First-principles data

r2SCAN-D4//ωB97X-D3(BJ) gives the polar dissociation of an isolated SbH2(NH2) molecule to SbH2⁺ and NH2⁻ by electron impact (remark: not checked against measurements) a thermochemical threshold at 0 K of 10.71 eV.
CCSD(T)//ωB97X-D3(BJ) predicts that the gas-phase dissociative electron attachment e⁻ + Se(SiMe3)Cl → Se(SiMe3) + Cl⁻ (remark: not checked against measurements) has a thermochemical threshold at 0 K of -0.93 eV.
B2GP-PLYP-D3(BJ)//ωB97X-D3(BJ) gives the gas-phase dissociative electron attachment e⁻ + In(C5Me5)Me2 → In(C5Me5)Me⁻ (rearranged) + CH3 (remark: not checked against measurements; a structure keeps a stray imaginary mode) a thermochemical threshold at 0 K of 0.71 eV.
CCSD(T)//ωB97X-D3(BJ) gives the gas-phase dissociative ionization e⁻ + AlF3(CO) → AlF3 + CO⁺ + 2 e⁻ (remark: not checked against measurements) a thermochemical threshold at 0 K of 14.58 eV.
CCSD(T)//ωB97X-D3(BJ) predicts that the gas-phase dissociative ionization e⁻ + InFCl2 → InFCl + Cl⁺ + 2 e⁻ (remark: not checked against measurements) has a thermochemical threshold at 0 K of 16.55 eV.
B2GP-PLYP-D3(BJ)//ωB97X-D3(BJ) gives the Mn(CO)2⁺ + Cl + 2e⁻ channel in electron ionization of gaseous MnCl(CO)2 (remark: not checked against measurements; spin-contaminated) a thermochemical threshold at 0 K of 10.37 eV.
CCSD(T)//ωB97X-D3(BJ) predicts that the polar dissociation of an isolated GaCl2(NH2) molecule to GaCl2⁺ and NH2⁻ by electron impact (remark: not checked against measurements) has a thermochemical threshold at 0 K of 11.18 eV.
CCSD(T)//ωB97X-D3(BJ) gives the gas-phase ion-pair formation e⁻ + In(OEt) → In⁺ + OEt⁻ + e⁻ (remark: not checked against measurements) a thermochemical threshold at 0 K of 7.57 eV.